Compound & System & Functional & Remark & ΔEB(As 3d5/2) relative to the substrate line [eV] & As 3d5/2 CLS in the initial-state approximation, relative to the substrate peak [eV] & As 3d5/2 final-state shift vs. the substrate line [eV] \\
\hline
bare GaAs(110) & surface As atom (bonded to 3 Ga, and to F of the adsorbate; 0.4 Å below the adsorbate-free surface's top heavy atom) beside reacted XeF2 (split into Xe (with no bond to the surface), F (on Ga) and F (on As)), coverage 0.74 per nm² & r2SCAN ΔSCF on r2SCAN+rVV10 geometries & its lab check passed, but had no case like this; other products may be lower & 1.34 & 1.04 & 0.30 \\